DFT results

formula; space group; case; expt.; theory; result
Ga3PSe2; R3m; -; -; DFT-HSE06; calculated bandgap energy 1.44 eV
Ba4Ge3O10; C2/c; -; -; DFT-r2SCAN; volume per atom 16.9 Å^3/atom
CaPd5; No. 191; -; -; r2SCAN, harmonic; "lowest zone-center optical phonon frequency from r2SCAN (imaginary modes shown as negative) 52 cm^-1; frequency of the top phonon branch at Γ at the r2SCAN level, ignoring LO-TO splitting 273 cm^-1; lowest r2SCAN vibrational frequency among modes that double the unit cell (negative for an imaginary mode) 31 cm^-1; r2SCAN imaginary soft-mode frequency (most negative value, 0 if none) 0 cm^-1; maximum phonon energy ħω_max (r²SCAN) 290 cm^-1; ⟨ωph⟩ (r2SCAN) 137 cm^-1"
Sc5HfTaN8; Immm; (011) surface; -; DFT-r2SCAN; surface energy per unit area 2.35 J/m2
BaSrS2; R-3m; -; -; DFT-HSE06; calculated bandgap energy 3.20 eV
YBiW2O9; No. 15; -; -; DFT-r2SCAN; formation enthalpy -2.48 eV per atom
InGa2O3N; No. 12; -; -; the study of doping limits (r2SCAN, against HSE06's band edges); "CBM energy minus n-type Fermi-level pinning energy -0.89 eV; Fermi-level limit for hole doping, measured upward from the top of the valence band 2.57 eV"
ordered In0.5Ga0.5Te; No. 15; -; -; r2SCAN+rVV10; magnetic moment 0.00 μ_B/atom
Hf; P6/mmm; (10-11) surface; Hf (hcp, P63/mmc): work function = 3.9 eV (photoemission); DFT-r2SCAN; work function Φ 3.95 eV
Li4Ca3Si2N6; No. 12; -; -; DFT-r2SCAN; "density 2.87 g/cm³; E_compound − E_competing phases -28 meV/atom; cohesive energy 4.53 eV per atom"
CoMnO2; No. 166; -; -; r2SCAN+U; bulk modulus 176 GPa
NiSeO4; No. 63; -; -; r2SCAN+U; formation enthalpy -0.99 eV per atom